Simulation summary

rhombohedral Ba<sub>2</sub>AuAt (R-3m) by r²SCAN+rVV10 -> ε<sub>1</sub> at 633 nm 1.3, optical dielectric constant (imaginary part, 633 nm) 4.6
EuNi2P2 (I4/mmm) by r2SCAN -> ε<sub>1</sub> at 633 nm 0.65, optical dielectric constant (imaginary part, 633 nm) 13
hexagonal Y<sub>2</sub>PdSb<sub>2</sub> (P6<sub>3</sub>mc) by r²SCAN+rVV10 -> ε<sub>1</sub> at 633 nm 7.0, optical dielectric constant (imaginary part, 633 nm) 18
monoclinic Y<sub>5</sub>AgS<sub>4</sub> (C2/m) by r2SCAN -> ε<sub>1</sub> at 633 nm -6.9, optical dielectric constant (imaginary part, 633 nm) 10
rhombohedral CaMo<sub>6</sub>Te<sub>8</sub> (R-3) by r²SCAN+rVV10 -> ε<sub>1</sub> at 633 nm 19, optical dielectric constant (imaginary part, 633 nm) 11
Hf3GeP2 (Immm) by r2SCAN -> ε<sub>1</sub> at 633 nm 5.1, optical dielectric constant (imaginary part, 633 nm) 12
rhombohedral SrIrPd<sub>2</sub>Al<sub>4</sub> (R-3m) by r2SCAN -> ε<sub>1</sub> at 633 nm -6.9, optical dielectric constant (imaginary part, 633 nm) 13
orthorhombic Ba<sub>3</sub>Mg<sub>2</sub>In<sub>9</sub> (Immm) by r2SCAN -> ε<sub>1</sub> at 633 nm -6.4, optical dielectric constant (imaginary part, 633 nm) 28
orthorhombic Y<sub>2</sub>Ag<sub>2</sub>Ga<sub>3</sub> (Cmcm) by r2SCAN -> ε<sub>1</sub> at 633 nm 0.44, optical dielectric constant (imaginary part, 633 nm) 16
orthorhombic Ti<sub>3</sub>NbB<sub>4</sub> (Amm2) by r2SCAN -> ε<sub>1</sub> at 633 nm 5.4, optical dielectric constant (imaginary part, 633 nm) 19
monoclinic Rh<sub>4</sub>Si<sub>3</sub>Sb (Pm) by r2SCAN -> ε<sub>1</sub> at 633 nm 17, optical dielectric constant (imaginary part, 633 nm) 18
tetragonal BaLa<sub>2</sub>MgRu (P4/mmm) by r2SCAN -> ε<sub>1</sub> at 633 nm -4.3, optical dielectric constant (imaginary part, 633 nm) 15
orthorhombic ZrRhGa<sub>2</sub> (Cmcm) by r2SCAN -> ε<sub>1</sub> at 633 nm 0.57, optical dielectric constant (imaginary part, 633 nm) 17
CaSc5Au6 (Immm) by r2SCAN -> ε<sub>1</sub> at 633 nm -3.6, optical dielectric constant (imaginary part, 633 nm) 6.4
LaAu3 (Fm-3m) by r2SCAN -> ε<sub>1</sub> at 633 nm -17, optical dielectric constant (imaginary part, 633 nm) 16
La2Rh4BiAs3 (P-4m2) by r2SCAN -> ε<sub>1</sub> at 633 nm 2.3, optical dielectric constant (imaginary part, 633 nm) 15
tetragonal Sc<sub>2</sub>MnSnC (P4/mmm) by r2SCAN -> ε<sub>1</sub> at 633 nm 4.0, optical dielectric constant (imaginary part, 633 nm) 13
cubic TbMgCo<sub>4</sub> (F-43m) by r2SCAN -> ε<sub>1</sub> at 633 nm -11, optical dielectric constant (imaginary part, 633 nm) 20
monoclinic Ag<sub>7</sub>Au<sub>2</sub>Al<sub>2</sub> (C2/m) by r2SCAN -> ε<sub>1</sub> at 633 nm -11, optical dielectric constant (imaginary part, 633 nm) 14
tetragonal Sc<sub>5</sub>CoZn<sub>4</sub> (P4/mmm) by r2SCAN -> ε<sub>1</sub> at 633 nm 2.8, optical dielectric constant (imaginary part, 633 nm) 15
tetragonal Ba<sub>2</sub>Sr<sub>2</sub>Au (P4/mmm) by r2SCAN -> ε<sub>1</sub> at 633 nm -7.5, optical dielectric constant (imaginary part, 633 nm) 9.5
monoclinic Ta<sub>3</sub>Nb<sub>4</sub>W<sub>2</sub> (C2/m) by r2SCAN -> ε<sub>1</sub> at 633 nm -0.78, optical dielectric constant (imaginary part, 633 nm) 19
Heusler CuAuZn<sub>2</sub> by r2SCAN -> ε<sub>1</sub> at 633 nm -14, optical dielectric constant (imaginary part, 633 nm) 1.9
orthorhombic CaScNi<sub>2</sub>Ga (Imm2) by r2SCAN -> ε<sub>1</sub> at 633 nm -3.9, optical dielectric constant (imaginary part, 633 nm) 18